single-layer SnS-type Sn2STe with upper Sn/S and lower Sn/Te atoms, polar shift along the rectangular-cell diagonal, fully relaxed
functional: LDA
remark: not checked against measurements; the gap closes away from the polar form, so it's sensitive to the k-mesh
energy relative to the polar form: 18.67 meV per 4-atom cell

third intermediate in the aqueous cleavage of the Si-N bond of SiF3-N(SiH3)2 (a cluster model of silicon nitride) by F⁻, 6 further explicit waters, etchant at 1 mol/L, associative path; at this point: adduct
functional: B3LYP-D4/C-PCM
Si-N distance (bond to the leaving group): 2.046 Å
Si-O distance (new bond): 1.736 Å
angle between the new bond and the bond to the leaving group: 90 degrees

Ga/Lu co-doped rocksalt AlN with 8.33% Ga and 8.33% Lu on the cation sites, σ = 0, single SQS configuration, Al40Ga4Lu4N48
functional: PBEsol
remark: the same calculation in r2SCAN+rVV10 missed its lab check
energy relative to the wurtzite phase: 266.8 meV per formula unit

the aqueous cleavage of the W-N bond of WO2(OH)-NHWO2OH (a cluster model of the oxidised surface of a nitride of W) by water, 3 further explicit waters, in pure water, hydrolysis
functional: PBE0-D3(BJ)/SMD//B3LYP-D4
remark: this method missed its lab check; includes the metal's uptake of water; the metal may hold too few waters; forms with a further bridge, which can be much lower, were left out
Gibbs energy of the reactant complex relative to the separated reactants (25 °C): -36.2 kJ/mol
Gibbs energy of the transition state relative to the separated reactants (W-N breaks, 25 °C): -13.4 kJ/mol
Gibbs energy of the product complex relative to the separated reactants (25 °C): -98.0 kJ/mol

hydroxylated α-Al2O3(0001) with a bridging OH density of 15.3 nm⁻², band of the skeletal bend at CH bonded to two C and Ru (mixed with the antisymmetric Ru-C stretch of CH bonded to two C and Ru; 2 modes per cell) at the reacting site after the step O-H* + RuCp2 → O-Ru(C5H5)* + CpH, 1.4 nm² per periodic cell
functional: PBEsol
remark: such values missed their lab check in r2SCAN+rVV10; the product may have lower forms
harmonic wavenumber (intensity-weighted mean): 563 cm-1

a-InGaZnO (In:Ga:Zn = 1:4:1), O atom (neighbours Ga at 1.86 Å (which has 4 O), In at 2.07 Å (5 O), In at 2.08 Å (6 O); 2.48 Å from the defect) at interstitial H (charge -1; as H on metal; nearest metals In at 1.7 Å, Ga at 2.6 Å, In at 2.7 Å, Ga at 2.8 Å and Zn at 2.8 Å)
functional: LAK ΔSCF on r2SCAN geometries
remark: not checked against measurements; a learned potential made the glass; usually not the lowest form at this charge; without the cell's charged background, about 0.2 eV higher per unit of positive charge
core-level O 1s binding-energy shift (relative to its element's mean in the defect-free film): -0.24 eV

monoclinic HfO2, complex of substitutional scandium on the hafnium site and the oxygen vacancy, charge +2, spin 1/2, on the O site with 3 Hf at a mean 2.08 Å, about C1 symmetry, nucleus: Hf with 6 O at 2.02 to 2.22 Å, 3.61 Å from the atom with the most spin
functional: HSE06
remark: the isotropic part lacks core polarization
isotropic ¹⁷⁷Hf hyperfine coupling a: -2.94 MHz
axial ¹⁷⁷Hf hyperfine coupling b (A∥ = a + 2b): 0.22 MHz

amorphous Ga-Zn-O with Ga:Zn = 1:2, Ga atom (bonded to 4 O; 3.89 Å from the defect) at interstitial H (charge +1; as a hydroxyl; nearest metals Zn at 2.4 Å, Zn at 2.5 Å, Ga at 2.6 Å, Zn at 2.7 Å and Ga at 3.4 Å)
functional: HSE06 on r2SCAN geometries
remark: such values missed their lab check; a learned potential made the glass; includes a lasting rearrangement of the glass
quadrupole coupling C_Q of ⁷¹Ga: 11.8 MHz

Pd_4 on single-layer MoTe2, most stable isomer lying flat on the surface
functional: r2SCAN+rVV10
shortest Pd-Pd distance within the cluster: 2.76 Å
shortest distance to a surface Te atom: 2.49 Å
net Bader charge on the cluster: -0.63 e
net Hirshfeld spin moment on the cluster: 0.0 μB
adhesion energy against the free cluster frozen in this shape (positive if bound): 7.56 eV

SiGe (F-43m) with Pb on 1.56% of the Ge sites (3.7×10²⁰ cm⁻³), ordered alloy, periodic array of neutral dopants, at the undoped r2SCAN lattice, no spin-orbit coupling
functional: TASK on r2SCAN geometries
remark: not checked against measurements
shift of the valence band edge on doping (aligned at the host's cores): 0.030 eV
spectral weight kept by the valence band edge: 98 %
share of the valence band edge on Pb: 2.1 %
shift of the conduction band edge on doping (aligned at the host's cores): -0.002 eV
spectral weight kept by the conduction band edge: 99 %
share of the conduction band edge on Pb: 1.1 %

P21/c ZrO2 with 6.25% of the cations replaced by Mg and 12.5% by Nb, σ = 0, single SQS configuration, Zr26Nb4Mg2O64
functional: r2SCAN+rVV10
effective coordination number of Nb: 6.1
mean bond length of Nb: 2.028 Å
effective coordination number of Zr: 6.7
mean bond length of Zr: 2.137 Å
effective coordination number of Mg: 6.4
mean bond length of Mg: 2.158 Å

wurtzite AlN, substitutional cobalt on the aluminum site, total magnetization (μB): 3 for q = -1, 2 for q = -2
functional: DD-r2SCAN
remark: such values missed their lab check
relaxation energy (charge -1, from the geometry of charge -2): 0.70 eV
Huang Rhys factor (charge -1, from the geometry of charge -2): 8.5
effective phonon energy (charge -1, along the -1/-2 configuration coordinate): 74 meV
relaxation energy (charge -2, from the geometry of charge -1): 0.65 eV
Huang Rhys factor (charge -2, from the geometry of charge -1): 8.5
effective phonon energy (charge -2, along the -1/-2 configuration coordinate): 67 meV

In-for-P substitution near the interface of Al2O3 with In-terminated InP(001), 7.8 Å into the InP from interface 2, the lower cation-terminated (001) face of InP against Al2O3, at a site bonded to 4 In
functional: HISS
remark: one site in one model; a metastable level in HSE06; includes a wider rearrangement of the stack; its depth differs with its charge; the same calculation in HSE06 missed its lab check
transition level above valence band of InP (+4/+3): 0.36 eV

a-InGaZnO (In:Ga:Zn = 4:1:1), O atom (of a hydroxyl; neighbours In at 2.11 Å (which has 6 O), In at 2.29 Å (6 O), In at 2.38 Å (6 O); H at 0.980 Å; 0.98 Å from the defect) at interstitial H (charge +1; as a hydroxyl; nearest metals In at 2.4 Å, In at 2.6 Å, In at 2.7 Å, Ga at 2.8 Å and Ga at 2.8 Å), spectral broadening 1 eV, measured ZnO peak used as the energy calibration standard
functional: r2SCAN with a full core hole
remark: not checked against measurements; a learned potential made the glass; includes a lasting rearrangement of the glass
peak cross-section of the O K-edge absorption (1st of 2 peaks): 0.83 Mb
peak cross-section of the O K-edge absorption (2nd of 2 peaks): 1.34 Mb

a-InGaZnO (In:Ga:Zn = 1:3:2), Zn atom (bonded to 4 O; 2.44 Å from the defect) at interstitial H (charge +1; as a hydroxyl; nearest metals Ga at 2.3 Å, Zn at 2.4 Å, Zn at 2.4 Å, Ga at 2.7 Å and Zn at 2.7 Å)
functional: r2SCAN
remark: not checked against measurements; a learned potential made the glass; without the cell's charged background, about 0.2 eV higher per unit of positive charge; with the core hole its sign may differ
initial-state Zn 1s binding-energy shift (relative to its element's mean in the defect-free film): 0.46 eV
initial-state Zn 1s binding-energy shift (relative to the same atom without the defect): 0.02 eV

a-InGaZnO (In:Ga:Zn = 3:1:1), O atom (neighbours In at 2.12 Å (which has 4 O), In at 2.21 Å (6 O), In at 2.26 Å (5 O), In at 2.27 Å (6 O); 2.71 Å from the defect) at an O vacancy holding one H (charge 0; as H on metal; the missing O was bonded to 3 In; nearest metals In at 2.0 Å, In at 2.1 Å, In at 2.1 Å, Ga at 3.5 Å and In at 3.8 Å)
functional: r2SCAN
remark: a learned potential made the glass; it may ionize in a larger cell; this form is never the stable one in HSE06
net s spin on the atom (in its PAW sphere): 0.007 electrons
net p spin on the atom (in its PAW sphere): 0.046 electrons